First-principles data

formula & symmetry & system & method & remark & result & experiment \\
\hline
IrZrCa2Sr3 & P4/nmm, no. 129 & - & DFT (r2SCAN) & - & ρ 3.65 g/cm3; signed distance to the hull of all other phases (positive above) 12 meV per atom; E_coh 3.46 eV/atom; DOS at EF 0.77 per eV per atom & - \\
Cs2Cd2Te3 & I4/m & - & r²SCAN+rVV10 & - & magnetic moment 0.00 μ_B/atom & - \\
ordered Mg0.5Zn0.5O & P63/mmc, no. 194 & - & DFT (r2SCAN) & - & calculated VBM–CBM gap 2.47 eV & Mg0.5Zn0.5O (alloy): band gap 4.5 eV (film, metastable solid solution) \\
aluminium monotelluride & P63/mmc, no. 194 & temperature: 300, mass of: Al, mass: 114.8 & Boltzmann equation in r²SCAN+rVV10, with Al's mass set to 114.8 & - & r2SCAN Boltzmann-transport lattice thermal conductivity κ_lat at 300 K, averaged over x, y and z, with the mass of one element artificially changed 10.02 W/m-K; largest eigenvalue of κ_lat (r2SCAN, phonon BTE, T = 300 K, one element's mass altered) 14.32 W/m-K; minimum over directions of the lattice thermal conductivity κl at 300 K from r2SCAN Boltzmann transport with mass substitution on one element 1.43 W/m-K; r2SCAN-BTE phonon thermal conductivity anisotropy factor (highest/lowest direction) at 300 K after changing the atomic mass of one element 10.00; isotopically pure average lattice thermal conductivity at 300 K (r2SCAN, BTE, one element's mass changed) 10.19 W/m-K; mean relative phonon linewidth at 300 K (BTE, r2SCAN, one element's mass changed) 0.78 % & - \\
NdCa3O4 & Pm-3m, no. 221 & compare: mixture & PBEsol against the same mixture relaxed again & - & energy above the competing phase assemblage at the GGA-PBEsol level 48 meV per atom & - \\
Rh3NiSr2O8 & R-3m, no. 166 & - & DFT (r2SCAN) & - & mean atomic volume 13.3 Å³ per atom & - \\
Ho2CsTe3 & R3m, no. 160 & - & DFT (PBEsol) & - & ρ 6.95 g/cm3; DOS at EF 0.27 per eV per atom & - \\
In4As3Te & I-42m, no. 121 & - & G₀W₀@r²SCAN & - & hot-electron lifetime at 2 eV (G0W0) 3.5 fs; G₀W₀ IMFP for 2 eV electrons 2.6 nm; G₀W₀ IMFP for 5 eV electrons 1.4 nm; G0W0 hole lifetime at 2 eV 16.0 fs; hole IMFP at 2 eV (G0W0) 6.5 nm & - \\
ordered GaSb0.25As0.75(111) surface & P-43m, no. 215 & - & r²SCAN+rVV10 & may be polar & specific surface energy 0.99 J/m^2 & - \\
BeBaSi & P-6m2, no. 187 & - & r²SCAN+rVV10 & - & magnetic moment 0.00 μ_B/atom & - \\
hafnium(I) chloride & P4/nmm, no. 129 & - & r²SCAN+D4 & - & formation energy per atom -1.15 eV/atom & - \\
CrKr2F10 & R-3m & - & r²SCANh & - & mean atomic volume 18.6 Å³ per atom & - \\
ordered Ge0.2Si0.8C & I-4, no. 82 & - & DFT (r2SCAN) & - & calculated VBM–CBM gap 1.81 eV & - \\
Bi3Tl & Im-3m, no. 229 & - & r²SCAN+rVV10 & - & formation energy per atom 0.11 eV/atom & - \\
SnSr2BaS4 & Cm, no. 8 & - & r²SCAN+rVV10 & - & ρ 4.06 g/cm3; signed distance to the hull of all other phases (positive above) 41 meV per atom; E_coh 4.71 eV/atom & - \\
InNaP2 & P-421m, no. 113 & bands: hse06, direction: fastest, kelvin: 300, field: 100, length: 50, deformation: 0.5 & ensemble Monte Carlo (on r²SCAN's valleys corrected by HSE06, with an input set by hand) & with an input chosen by hand & electron mobility parallel to the electric field (Monte Carlo) 230 cm²/Vs & - \\
NiCu2GeO4 & C2/m, no. 12 & temperature: 300 & hybrid DFT (HSE06) & - & relative contribution of four-phonon processes to the scattering of heat-carrying modes at 300 K, from the Boltzmann transport equation with HSE06 9.5 %; phonon mean-free-path at a normalised accumulated thermal conductivity of 0.5 at 300 K (Peierls–Boltzmann equation, HSE06) 148.0 nm; ΔκL/κL from natural to isotopically pure composition (HSE06, 300 K) 3.2 % & - \\
ZrAsSe & Immm, no. 71 & - & DFT (r2SCAN) & only rough, in a semimetal & second-highest principal plasma energy divided by the highest 0.49 & - \\
Mo2NaO4 & P-1, no. 2 & - & DFT (r2SCAN) & - & mean atomic volume 12.4 Å³ per atom & - \\
TiLiO2 & I41/amd, no. 141 & - & DFT (r2SCAN) & - & mean atomic volume 8.6 Å³ per atom & - \\
Hg5Ba3 & P63/mcm, no. 193 & - & r²SCAN, for the best-conducting or the mean polarisation & - & lowest plasmon resonance energy (max-conductivity or avg. polarization) 6.46 eV & - \\
NbTiO4 & I41md, no. 109 & double counting: following, bands: r2scan, kelvin: 600, wavelength: 5000 & r²SCAN+DMFT at 600 K with no U on the anions & - & PM-phase bandgap Eg in the DMFT calculation of optical spectra 0.0 eV; 5000 nm optical reflectivity within DMFT 92 %; α(5000 nm) from DMFT 29.6 per μm; ratio of DMFT to DFT optical spectral weight up to 0.5 eV 79 %; DMFT solar absorptance of a flat surface 68 %; visible light transmittance of a 10 nm metal film (DMFT) 92 % & - \\
Al2HgGeSb4 & I-42m, no. 121 & temperature: 300 & DFT (r2SCAN) & - & maximum directional lattice thermal conductivity at 300 K from the Boltzmann transport equation with r2SCAN 5.07 W/m-K; r2SCAN-BTE orientationally averaged lattice thermal conductivity at 300 K in the isotopically pure limit 4.81 W/m-K; four-phonon scattering fraction for heat-carrying modes at 300 K from the Boltzmann transport equation with r2SCAN 19.5 %; phonon MFP at 50% of cumulative κL at 300 K from the Boltzmann transport equation with r2SCAN 123.8 nm; κ_lat along the a axis at 300 K from the phonon Boltzmann equation in r2SCAN 5.07 W/m-K; lattice thermal conductivity along the b axis at 300 K (BTE, r2SCAN) 5.07 W/m-K & - \\
InRh3Mg3(11-20) surface & R-3m, no. 166 & - & DFT (r2SCAN) & - & specific surface energy 1.47 J/m^2 & - \\